Simulation summary

a-InGaZnO$_4$ obtained at a quenching rate of 270 K ps⁻¹, O atom (bonded to 1 In, 2 Ga and 1 Zn; 3.75 Å from the defect) at interstitial H (charge -1; as a hydroxyl; nearest metals Ga at 2.2 Å, In at 2.6 Å, In at 2.6 Å, Zn at 2.9 Å and In at 3.4 Å) | r2SCAN (remark: not checked against measurements; a learned potential made the glass; it may ionize in a larger cell; metals trap two of the electrons, and in HSE06 such forms are almost never as stable as charge +1; without the cell's charged background, about 0.2 eV higher per unit of positive charge; with the core hole its sign may differ) | initial-state O 1s binding-energy shift (relative to its element's mean in the defect-free film) 0.66 eV | initial-state O 1s binding-energy shift (relative to the same atom without the defect) -0.06 eV